[HSE06] C on Si's site near the interface of nitrided SiO2 on the polar faces of 4H-SiC, 3.9 Å into the 4H-SiC from interface 2, the C face, (000-1), of 4H-SiC against nitrided SiO2, at a site bonded to 4 C (remark: one site in one model; this method missed its lab check): isotropic C-13 hyperfine coupling of the atom with the most spin (charge state -1) = 129.7 MHz
[HSE06] C_O-H complex near the amorphous Al2O3/bixbyite In2O3(001) interface, 6.2 Å into the bixbyite In2O3 from interface 1 (remark: one site in one model; this method missed its lab check): isotropic C-13 hyperfine coupling of the atom with the most spin (charge state +2) = 54.6 MHz
[HSE06] interstitial C atom close to the interface between Al2O3 and 4H-SiC(0001), 4.0 Å into the amorphous Al2O3 from interface 2, the C face, (000-1), of 4H-SiC against Al2O3, bonded to 1 Al + 2 O at charge +2, bonded to 5 Al at charge -4 (remark: one site in one model; its depth differs with its charge; this method missed its lab check): isotropic C-13 hyperfine coupling of the atom with the most spin (charge state -3) = 95.9 MHz